the rhodium(111)/titanium disilicide (111) (C49 structure) interface was studied in r²SCAN+rVV10 (remark: this method failed its lab check), where its Young–Dupré contact angle equals 42 °. the gold(001)/vanadium disilicide (0001) (C40 type) interface was studied in r²SCAN+rVV10, where its Young–Dupré contact angle equals 35 °. Within r²SCAN+rVV10, the antimony(0001)/tantalum pentoxide (100) (B-type pentoxide type) interface (remark: this method failed a lab check: a work of adhesion's change between two substrates) is found to have a Young–Dupré contact angle of 72 °. Ti(0001) on TiSi(001) (FeB structure) was studied in r²SCAN+rVV10 (remark: this method failed its lab check), where its Young–Dupré contact angle equals 46 °. Within r²SCAN+rVV10, the aluminum(111)/indium oxide (110) (bixbyite structure) interface (remark: this method failed its lab check) is found to have a Young–Dupré contact angle of 54 °. the nickel monoaluminide (110)/ditungsten carbide (101) (ζ-Fe2N type) interface was studied in r²SCAN+rVV10, where its Young–Dupré contact angle equals 35 °. Within r²SCAN+rVV10, the copper(111)/iridium monosilicide (010) (MnP type) interface is found to have a Young–Dupré contact angle of 29 °. the titanium nitride (001)/N-terminated ditantalum nitride (0001) (ε-Fe2N type) interface was studied in r²SCAN+rVV10, where its Young–Dupré contact angle equals 67 °. Within r²SCAN+rVV10, Al(001) on Mg-ended MgB2(0001) (aluminium diboride structure) is found to have a Young–Dupré contact angle of 47 °. the antimony(0001)/boron nitride (110) (zinc blende structure) interface was studied in r²SCAN+rVV10 (remark: this method failed its lab check), where its Young–Dupré contact angle equals 81 °. the chromium(110)/tantalum hemicarbide (0001) (anti-CdI2 type) interface was studied in r²SCAN+rVV10, where its Young–Dupré contact angle equals 54 °. the gold(111)/palladium monosilicide (111) (MnP type) interface was studied in r²SCAN+rVV10, where its Young–Dupré contact angle equals 42 °. Within r²SCAN+rVV10, Au(111) on IrO2(110) (rutile structure) is found to have a Young–Dupré contact angle of 79 °. Within r²SCAN+rVV10, Au(111) on N-ended Ti3AlN(111) (antiperovskite structure) (remark: this method failed its lab check) is found to have a Young–Dupré contact angle of 10 °. Within r²SCAN+rVV10, the gold(001)/tungsten disilicide (110) (molybdenum disilicide type) interface is found to have a Young–Dupré contact angle of 35 °.